| Compound | Symmetry | Case | Functional | Result |
|---|---|---|---|---|
| chalcopyrite zinc silicon diphosphide | No. 122 | - | the relaxation of a second structure type (r2SCAN) | calculated functional's gap in the α-NaFeO2-type form 0.00 eV |
| ordered Sr0.5Ca0.5O | No. 123 | (001) surface | r²SCAN | surface energy 0.7 J/m2 |
| ScMn2B2 | I4/mmm | - | r²SCAN | energy of formation -0.5 eV/atom |
| ScMn2 | Cmcm | - | r²SCAN | energy of formation -0.1 eV/atom |